We ran HSE06 on r2SCAN geometries on an O atom (bonded to 1 Ga and 2 Zn at 1.83 to 2.13 Å) in amorphous 1:3:6 indium-gallium-zinc oxide (quenched sample no. 2, free of defects) (remark: such values missed their lab check; a learned potential made the glass) and found that its ¹⁷O C_Q is 5.64 MHz. When an O atom (bonded to 1 In, 2 Ga and 1 Zn at 1.84 to 2.26 Å) in amorphous InGaZnO4 quenched at 3 K/ps (quenched sample no. 7, free of defects) is calculated with LAK on r2SCAN geometries (remark: such values missed their lab check; a learned potential made the glass), the ¹⁷O C_Q is 1.91 MHz. When an O atom (bonded to 2 In and 1 Ga; 2.92 Å from the defect) at interstitial H (charge -1; as H on metal; nearest metals Ga at 1.7 Å, In at 2.0 Å, In at 2.7 Å, Ga at 3.0 Å and In at 3.6 Å) in amorphous In-Ga-O with In:Ga = 1:1 is calculated with HSE06 on r2SCAN geometries (remark: such values missed their lab check; a learned potential made the glass; usually not the lowest form at this charge), the ¹⁷O C_Q is 5.22 MHz. We ran r²SCAN on an O atom (bonded to 3 In; to 4 In without the defect; 3.86 Å from the defect) at interstitial H (charge -1; as a hydroxyl; nearest metals In at 2.6 Å, In at 2.7 Å, In at 2.8 Å, In at 2.9 Å and In at 2.9 Å) in a-In2O3 (remark: such values missed their lab check; a learned potential made the glass; it may ionize in a larger cell; metals trap two of the electrons, and in HSE06 such forms are almost never as stable as charge +1; includes a lasting rearrangement of the glass) and found that its ¹⁷O C_Q is 2.49 MHz and its EFG tensor asymmetry is 0.43. When an O atom (bonded to 2 Ga and 1 Zn at 1.84 to 1.97 Å) in amorphous 1:3:2 indium-gallium-zinc oxide (quenched sample no. 2, free of defects) is calculated with LAK on r2SCAN geometries (remark: such values missed their lab check; a learned potential made the glass), the ¹⁷O C_Q is 5.30 MHz. We ran r²SCAN on an O atom (bonded to 4 In at 2.09 to 2.28 Å) in amorphous 10:1:1 indium-gallium-zinc oxide (quenched sample no. 1, free of defects) (remark: such values missed their lab check; a learned potential made the glass) and found that its ¹⁷O C_Q is -2.72 MHz and its EFG tensor asymmetry is 0.18. When an O atom (bonded to 2 In and 2 Ga; 3.69 Å from the defect) at an O vacancy (charge 0; the missing O was bonded to 1 In, 1 Ga and 1 Zn; nearest metals Zn at 1.7 Å, In at 1.8 Å, Ga at 2.4 Å, Zn at 2.9 Å and In at 3.2 Å) in amorphous In-Ga-Zn oxide (In:Ga:Zn = 2:1:2) is calculated with HSE06 on r2SCAN geometries (remark: such values missed their lab check; a learned potential made the glass; the sign means little, as η is near 1), the ¹⁷O C_Q is -2.54 MHz. When an O atom (bonded to 1 In and 2 Zn; 3.58 Å from the defect) at interstitial H (charge -1; as H on metal; nearest metals Ga at 1.6 Å, Zn at 1.9 Å, Zn at 2.3 Å, In at 3.0 Å and Zn at 3.2 Å) in amorphous 1:1:2 indium-gallium-zinc oxide is calculated with LAK on r2SCAN geometries (remark: such values missed their lab check; a learned potential made the glass; usually not the lowest form at this charge; includes a lasting rearrangement of the glass), the ¹⁷O C_Q is 3.29 MHz.